Computed values

| formula | symmetry | case | theory | remark | largest spin moment on one atom [μB] |
|---|---|---|---|---|---|
| VSnO4 | Pmn21 | - | DFT (LDA) | - | 1.014 |
| UPt | Cmcm | +3.6% biaxial strain in the (001) plane, other dimensions held | TM | doubtful: a label or description may not fit the structure that was computed | 1.635 |